DFT results

Crystal  Case  Theory  Remark  n-SBH shift relative to the undoped interface [eV]
Y substituting for Ti at the C54-TiSi2(010)/Si(001) interface  at a coverage of 0.67 × 10¹⁴ atoms cm⁻²  r2SCAN  an idealized interface; this method failed its lab check  -0.03
substitutional S on the N site at the Pt(311)/GaN(10-10) interface  at a coverage of 0.67 × 10¹⁴ atoms cm⁻²  r2SCAN  an idealized interface; this method failed its lab check on Si and Ge  -0.15
B-doped TiC(111)/4H-SiC(0001) interface (B on Si site)  at a coverage of 3.05 × 10¹⁴ atoms cm⁻²  HSE06  a lone dopant may differ; an idealized interface; the same calculation in r2SCAN failed its lab check on Si and Ge  -0.17
F in an interstitial site at the interface between NiSi(001) and the Si(001) substrate  at a coverage of 1.12 × 10¹⁴ atoms cm⁻²  r2SCAN  another sort of site lies lower; a nearly equal site gives another shift; an idealized interface; this method failed its lab check  0.03
H_i at the Pt(001)/GaN(0001) interface  at a coverage of 0.71 × 10¹⁴ atoms cm⁻²  r2SCAN  an idealized interface; this method failed its lab check on Si and Ge  0.00
N_Si at the PtSi(001)/Si(001) interface  at a coverage of 0.84 × 10¹⁴ atoms cm⁻²  r2SCAN  another sort of site lies lower; the Fermi level reaches a band edge; an idealized interface; this method failed its lab check  0.04
As in place of Ge at the interface of NiGe(010) on Ge(001)  0.78×10¹⁴ per cm²  r2SCAN  the Fermi level reaches a band edge; an idealized interface; this method failed its lab check  -0.01
cobalt substitution for molybdenum at the MoSi2(110)/Si(111) interface  at a coverage of 1.95 × 10¹⁴ atoms cm⁻²  HSE06  an idealized interface; the same calculation in r2SCAN failed its lab check  -0.34
Te substituting for Si at the TiSi(001)/Si(111) interface  at a coverage of 1.95 × 10¹⁴ atoms cm⁻²  HSE06  this method puts another site lower; a lone dopant may differ; an idealized interface; the same calculation in r2SCAN failed its lab check  -0.20
In in place of Si at the interface of C49-TiSi2(010) on Si(001)  0.84×10¹⁴ per cm²  r2SCAN  a nearly equal site gives another shift; an idealized interface; this method failed its lab check  0.10
B_Si at the NiSi2(110)/Si(110) interface  at a coverage of 1.59 × 10¹⁴ atoms cm⁻²  r2SCAN  a nearly equal site gives another shift; an idealized interface; this method failed its lab check  0.37
palladium substitution for cobalt at the type B interface between CoSi2(111) and Si(111)  at a coverage of 1.95 × 10¹⁴ atoms cm⁻²  HSE06  an idealized interface; the same calculation in r2SCAN failed its lab check  -0.18
Ge substituting for Si at the TiSi(010)/Si(110) interface  at a coverage of 1.59 × 10¹⁴ atoms cm⁻²  HSE06  an idealized interface; the same calculation in r2SCAN failed its lab check  0.00
substitutional Y on the Co site at the CoSi2(001)/Si(001) interface with a half-filled Co layer  at a coverage of 1.69 × 10¹⁴ atoms cm⁻²  r2SCAN  another sort of site lies lower; a lone dopant may differ; an idealized interface; this method failed its lab check  -0.52
Bi substituting for Si at the Ti5Si3(10-11)/Si(001) interface  at a coverage of 0.56 × 10¹⁴ atoms cm⁻²  r2SCAN  another sort of site lies lower; an idealized interface; this method failed its lab check  0.03
P_Si substitutional defect at the C54 TiSi2(010)/Si(001) interface  at a coverage of 1.35 × 10¹⁴ atoms cm⁻²  r2SCAN  a nearly equal site gives another shift; an idealized interface; this method failed its lab check  0.00
NiSi(212)/Si(001) interface with interstitial Cl  at a coverage of 0.56 × 10¹⁴ atoms cm⁻²  r2SCAN  another sort of site lies lower; an idealized interface; this method failed its lab check  -0.07
Si substituting for Ge at the NiGe(010)/Ge(001) interface  at a coverage of 1.55 × 10¹⁴ atoms cm⁻²  HSE06  a coarse k-mesh; an idealized interface; the same calculation in r2SCAN failed its lab check  0.00
TiN(001)/In0.5Ga0.5As(001) interface with C substituted for As  at a coverage of 0.72 × 10¹⁴ atoms cm⁻²  r2SCAN  the Fermi level reaches a band edge; an idealized interface; this method failed its lab check on Si and Ge  0.48
interfacial tin impurity on silicon lattice sites, epitaxial CoSi2(111) on Si(111), type B  at a coverage of 0.65 × 10¹⁴ atoms cm⁻²  r2SCAN  an idealized interface; this method failed its lab check  -0.03
In substituting for Si at the Ti5Si3(0001)/Si(111) interface  at a coverage of 0.65 × 10¹⁴ atoms cm⁻²  r2SCAN  another sort of site lies lower; an idealized interface; this method failed its lab check  -0.01
Sb_Si at the TiN(001)/Si(001) interface  at a coverage of 1.35 × 10¹⁴ atoms cm⁻²  r2SCAN  a nearly equal site gives another shift; a lone dopant may differ; an idealized interface; this method failed its lab check  0.17
interfacial carbon impurity on silicon lattice sites, epitaxial CoSi2(111) on Si(111), type B  at a coverage of 1.95 × 10¹⁴ atoms cm⁻²  HSE06  another sort of site lies lower; a nearly equal site gives another shift; a lone dopant may differ; an idealized interface; the same calculation in r2SCAN failed its lab check  -0.08
S impurity on a mixed (Ge,Si) site at the interface between CoSi2(001) and Si0.5Ge0.5(001)  at a coverage of 1.62 × 10¹⁴ atoms cm⁻²  HSE06  another sort of site lies lower; a nearly equal site gives another shift; a lone dopant may differ; an idealized interface; the same calculation in r2SCAN failed its lab check  0.15
substitutional C on the N site at the Pd(001)/GaN(0001) interface  at a coverage of 0.71 × 10¹⁴ atoms cm⁻²  r2SCAN  an idealized interface; this method failed its lab check on Si and Ge  -0.01
zirconium substitution for nickel at the NiSi(100)/Si(111) interface  at a coverage of 1.3 × 10¹⁴ atoms cm⁻²  HSE06  another sort of site lies lower; an idealized interface; the same calculation in r2SCAN failed its lab check  0.08
F as an interstitial at the interface of C54-TiSi2(010) on Si(001)  1.35×10¹⁴ per cm²  HSE06  another sort of site lies lower; an idealized interface; the same calculation in r2SCAN failed its lab check  -0.10
Ir_Ni at the NiSi0.5Ge0.5(010)/Si0.5Ge0.5(001) interface  at a coverage of 0.81 × 10¹⁴ atoms cm⁻²  r2SCAN  the Fermi level reaches a band edge; an idealized interface; this method failed its lab check  0.01
Be impurity on a mixed (Ga,In) site at the interface between TiN(001) and In0.5Ga0.5As(001)  at a coverage of 0.72 × 10¹⁴ atoms cm⁻²  r2SCAN  the Fermi level reaches a band edge; includes band bending; an idealized interface; this method failed its lab check on Si and Ge  0.57
Ge substituting for Si at the ZrSi(001)/Si(111) interface  at a coverage of 0.49 × 10¹⁴ atoms cm⁻²  r2SCAN  an idealized interface; this method failed its lab check  0.00
In substituting for Si at the NiSi(212)/Si(001) interface  at a coverage of 1.69 × 10¹⁴ atoms cm⁻²  HSE06  an idealized interface; the same calculation in r2SCAN failed its lab check  -0.03
In substituting for Si at the TiSi(010)/Si(110) interface  at a coverage of 0.8 × 10¹⁴ atoms cm⁻²  r2SCAN  an idealized interface; this method failed its lab check  0.04